Simulation summary

With r2SCAN with independent particles and HSE06's gap, we obtain for LaBiTc$_{2}$O$_{10}$ (space group P1, #1) (gap: HSE06, wavelength: 589, thickness: 500) a variation of the optical absorption onset with polarisation of 0.10 eV, an absorption coefficient at 589 nm of 0.00 per μm, a theoretical maximum solar cell efficiency for a film 500 nm thick of 1.6 %, an IPA optical dielectric constant of 4.72 and a constringence of 15.6.